{"compound": "pristine copper (100) surface", "system": "recoil ejection of Cu from the surface, kick along the outward normal to the Cu atom, which has 8 Cu-Cu bonds to the surface and is outermost, 1.01 nm² cell at 0 K", "method": "r2SCAN molecular dynamics", "remark": "this method missed its lab check on differences between elements' cohesive energies; may be off, as the trajectory didn't conserve energy well", "threshold recoil energy [eV]": 5.05, "recoil-threshold to frozen-atom-removal energy ratio": 1.11}
{"compound": "(100)-oriented Si₀.₅Ge₀.₅ (2×1 reconstruction, starting termination of one H per dimer atom, subsequent HCl uptake of 4.9 nm⁻²)", "system": "recoil ejection of Cl from the surface, chlorine at the very top of the slab, attached through 1 Cl–Si bond, recoiling perpendicularly outward, 0 K, 1.22 nm² cell", "method": "r2SCAN molecular dynamics", "remark": "not checked against measurements", "threshold recoil energy (at which the Cl leaves as Cl3Si) [eV]": 4.12}
{"compound": "H/W(110) at a coverage of 4.7 atoms/nm²", "system": "recoil ejection of H from the surface, PKA: outermost H with 3 H–W bonds to the surface, direction: outward normal, cell: 0.85 nm², temperature: 0 K", "method": "r2SCAN molecular dynamics", "remark": "this method missed its lab check on differences between elements' cohesive energies", "threshold recoil energy [eV]": 3.24, "recoil-threshold to frozen-atom-removal energy ratio": 1.02}
{"compound": "p(2×2)-reconstructed Si(100) slab (initially adsorbate-free, tilted dimers) with HBr added at an areal density of 3.4 nm⁻²", "system": "recoil ejection of Br from the surface, bromine at the very top of the slab, attached through 1 Br–Si bond, recoiling perpendicularly outward, 0 K, 1.18 nm² cell", "method": "r2SCAN molecular dynamics", "remark": "this method missed its lab check on differences between elements' cohesive energies", "threshold recoil energy [eV]": 4.88, "recoil-threshold to frozen-atom-removal energy ratio": 1.34}
{"compound": "amorphous HfO2 with 6.7 OH per nm², then modified (OH replaced by F: 0.8 per nm²)", "system": "recoil ejection of F from the surface, fluorine at the very top of the slab, attached through 1 F–Hf bond, recoiling perpendicularly outward, 0 K, 1.19 nm² cell", "method": "r2SCAN molecular dynamics", "remark": "not checked against measurements; the fragment may still share charge with the slab where its flight was stopped; a learned potential made the glass", "threshold recoil energy [eV]": 8.17, "recoil-threshold to frozen-atom-removal energy ratio": 1.10}
{"compound": "bare In0.5Ga0.5As(110)", "system": "recoil ejection of As from the surface, kick along the outward normal to the As atom, which has 2 As-In and 1 As-Ga bonds to the surface and is outermost, 1.46 nm² cell at 0 K", "method": "r2SCAN molecular dynamics", "remark": "not checked against measurements", "threshold recoil energy [eV]": 6.87, "recoil-threshold to frozen-atom-removal energy ratio": 1.32}
{"compound": "rearranged form of bare β-Si3N4(0001)", "system": "recoil ejection of N from the surface, PKA: outermost N with 2 N–Si bonds to the surface, direction: outward normal, cell: 1.50 nm², temperature: 0 K", "method": "r2SCAN molecular dynamics", "remark": "not checked against measurements", "threshold recoil energy [eV]": 8.59, "recoil-threshold to frozen-atom-removal energy ratio": 1.15}
{"compound": "bare Pd(110)", "system": "recoil ejection of Pd from the surface, kick along the outward normal to the Pd atom, which has 7 Pd-Pd bonds to the surface and is outermost, 0.86 nm² cell at 0 K", "method": "r2SCAN molecular dynamics", "remark": "this method missed its lab check on differences between elements' cohesive energies; r2SCAN probably overstates the slab's magnetism", "threshold recoil energy [eV]": 4.89, "recoil-threshold to frozen-atom-removal energy ratio": 1.07}
{"compound": "α-quartz SiO2(0001) with 9.7 F per nm²", "system": "recoil ejection of SiF2 from the surface, kick along the outward normal to the group SiF2 as a whole, which has 2 Si-O bonds to the surface and whose Si lies 1.29 Å below the highest atom, 1.44 nm² cell at 0 K", "method": "r2SCAN molecular dynamics", "remark": "not checked against measurements; may be off, as the trajectory didn't conserve energy well; the threshold for a recoil of one of its atoms alone could be quite different", "threshold recoil energy (at which the Si leaves as SiF2O) [eV]": 17.4}
{"compound": "monolayer of MoS2, then modified (added O: 5.7 per nm²)", "system": "recoil ejection of MoO6S from the surface, T = 0 K, supercell area 1.40 nm², outward normal recoil of the whole MoO₆S species, with its Mo atom 2.66 Å deeper than the topmost atom and 1 Mo–O bond to the surface", "method": "r2SCAN molecular dynamics", "remark": "not checked against measurements; may be off, as the trajectory didn't conserve energy well; the threshold for a recoil of one of its atoms alone could be quite different", "threshold recoil energy [eV]": 2.34, "recoil-threshold to frozen-atom-removal energy ratio": 0.79}